Computed values

Cr2Rh3Zn (P4/mmm) / DFT-PBEsol (remark: without LO-TO splitting) / highest zone-center phonon 263 cm-1
(110)-oriented TiTaIr2 surface (P4/mmm), slab thickness = 4.1 Å / HISS / density of states within about 0.2 eV of the Fermi level 0.777 states/eV per atom
BiAsS3 (Pnma), (010) surface, 7.5 Å film / DFT-HSE06 / computed band gap 1.9 eV
WSO2 (Cmmm) / DFT-PBEsol / volume 18 Å³/atom
Ag2V3S6Se (P31m), neutral Se-on-Ag antisite, 36-atom cell / TM (remark: doubtful: the cells may differ in a second way, such as a distortion that only some of them made, so their differences needn't come from the stated change) / density of states within about 0.4 eV of the Fermi level 0.489 states/eV per atom
NaReO4 (I41/a), (101) surface, 9.8 Å film / SCAN / electron affinity 3.4 eV
calcium triphosphide (CaP3), slab cut parallel to the (110) plane, about 11 Å thick, with arsenic in place of the outermost phosphorus / DFT-HSE06 / density of states within about 0.2 eV of the Fermi level 0.334 states/eV per atom
Mg3Y3RhAgCu (P3), neutral missing magnesium atom (VMg), pure-element reservoirs, 27-atom supercell / DFT-r2SCAN / formation energy 1.5 eV
KFeO3 (R-3m) / DFT-r2SCAN / volume 13 Å³/atom
(10-10)-oriented Sc4RhAu2Ag surface (R-3m), slab thickness = 5.4 Å / DFT-r2SCAN / density of states within about 0.2 eV of the Fermi level 0.834 states/eV per atom
Ga3AlAs2Sb2 (C2), substitutional tin on the gallium site (SnGa) (site 2 of 2), 1-in-12 replacement / DFT-HSE06 / computed widest gap near the Fermi level 0.912 eV / computed gap between filled and empty levels 0.000 eV
HgSnSe (Cmme), neutral missing tin atom (VSn), pure-element reservoirs, 24-atom supercell / DFT (LDA) / formation energy 1.2 eV
Hf5SSe9 (Cm), sheet, 1 layer / rev-vdW-DF2 / electron affinity 5.2 eV
Sc10Ge3Te3 (P-62m), substitutional bismuth on the scandium site (BiSc) (next to 3 Ge, 10 Sc and 2 Te), 1-in-20 replacement / MACE-MPA-0 (machine-learned potential) / substitution energy 1.4 eV
(110)-oriented Ca2PdIn surface (P4/mmm), slab thickness = 7.4 Å / PET-OMat-S (machine-learned potential) / surface energy 0.7 J/m2
(110)-oriented full-Heusler MnRu2Sn surface, slab thickness = 6.5 Å / DFT-r2SCAN (remark: not the ground state) / mean distance to the nearest neighbour 2.607 Å / distance between the film's outermost nuclei 4.897 Å / shortest distance between two atoms 2.538 Å